DFT results

Compound & Space group & Case & Functional & Remark & Calculated energy band gap [eV] \\
\hline
FeCuSe3 & R-3 & - & DFT (PBEsol) & - & 0.00 \\
rhombohedral Al6GaP6Sb & R3m & - & DFT (r2SCAN) & doubtful: the gap is so narrow that the bands may be crossed or inverted & 0.13 \\
tetragonal ULi3O4 & I4/mmm & - & hybrid DFT (HSE06) & - & 3.44 \\
tetragonal MgC2 & P4_2/mnm & +1.5% biaxial strain in the (100) plane & r2SCANh & - & 3.73 \\
rhombohedral Ga2NiCo4Ru & R-3m & on the lattice of RuCo4NiAl2 & DFT (PBEsol) & - & 0.00 \\
monoclinic BiAs2InSe2Te4 & Pm & +3% biaxial strain in the (001) plane, other dimensions held & hybrid DFT (HSE06) & - & 0.61 \\
rhombohedral Ag3Co4 & R-3m & +1.5% uniaxial strain along [11-20] & DFT (PBEsol) & - & 0.00 \\
orthorhombic Ag3AsS4 & Pmn2_1 & +2% biaxial strain in the (100) plane, other dimensions held & hybrid DFT (HSE06) & - & 1.63 \\